Calculations on Sc2Cu4SiGeC2 (space group Amm2) with HSE yield a theoretical E_g of 0.0 eV.

With HSE, we obtain for Sc2Pt2Ge3 (space group Cmcm) a theoretical E_g of 0.0 eV.

Calculations on Ca2Nb2O7 (calcium pyroniobate) (space group C2/m) with DD-PBE0 yield a theoretical E_g of 6.8 eV. Experiment gives Ca2Nb2O7 (phase not stated) a band gap of 4.3 eV (powder).

Calculations on Pd8Ge (space group I4/mmm) with GGA-PBEsol yield a theoretical E_g of 0.0 eV.

Calculations on Sn2Ge2Si3 (space group R3m) (+0.8% biaxial strain in the (0001) plane) with BEEF-vdW yield a theoretical E_g of 0.0 eV.

With SCAN, we obtain for HfSn2PtTe8 (space group P2/m) a theoretical E_g of 0.0 eV.

Calculations on ZnNiO2 (space group Pmmm) with WC yield a theoretical E_g of 0.7 eV.

Calculations on Cd6S5Te (space group R3) (-0.5% strain applied along the [1-100] axis) with GW (G0W0 from r2SCAN) yield a theoretical E_g of 1.9 eV.

With PBE0, we obtain for Yb4Sb2O (space group I4/mmm) (remark: 4f levels left out) a theoretical E_g of 1.8 eV.

Calculations on CaV2O6 (calcium metavanadate) (space group P4/mmm) (lattice parameters set to CaTa2O6 values) with SCAN yield a theoretical E_g of 0.2 eV.

Calculations on Pb2SnNb3O9 (space group Cmmm) (shear strain of +1.12% between the [100] and [001] directions) with r2SCAN-L yield a theoretical E_g of 0.0 eV.

With HSE, we obtain for Rb3NbO4 (space group I-42m) a theoretical E_g of 4.7 eV.